formula; symmetry; method; remark; formation energy [eV/atom]; observed
Cs3La3Te5S; Cm; DFT (PBEsol); -; -1.52; -
ZrHf2Ba3O9; Cmmm, #65; DFT (r2SCAN); -; -3.64; -
MoNiMn2O6; R3, #146; optB88-vdW; doubtful: it includes the strain energy of another functional's geometry; -1.73; -
In3Lu2La; P4/mmm, #123; DFT (r2SCAN); -; -0.55; -
CrVTa10; C2/m, #12; PET-OMat-S (machine-learned potential); -; 0.04; -
Pt3TeSSe4; Cm, #8; DFT-LDA; doubtful: it includes the strain energy of another functional's geometry; -0.40; -
IrLa2; Pnnm, #58; BEEF-vdW; -; -0.60; -
ordered Sc2In0.5Al0.5; P-6m2, #187; DFT (r2SCAN); -; -0.43; -
ordered PbS0.2Se0.6Te0.2; R3m, #160; N12; doubtful: it includes the strain energy of another functional's geometry; -0.42; -
Sn3Fe6Ti2Hf; Immm, #71; DFT-LDA; doubtful: it includes the strain energy of another functional's geometry; -0.40; -
CuAgYMg; F-43m, #216; DFT-LDA; -; -0.25; -
Ni3Nb; P6_3/mmc, #194; DFT-LDA; doubtful: it includes the strain energy of another functional's geometry; -0.33; Ni3Nb (δ): formation enthalpy -130 kJ/mol, or -0.33 eV/atom
Mg2CdPd3Zn2; Immm; PET-MAD-S 1.6 (machine-learned potential); -; -0.53; -
ThMgN2; Pmmn, #59; DFT (PBEsol); -; -1.34; -
Mg2AsCl; P4/mmm, #123; rSCAN; -; -1.11; -
Mg4TeS2Se; Pmm2; DFT (r2SCAN); -; -1.43; -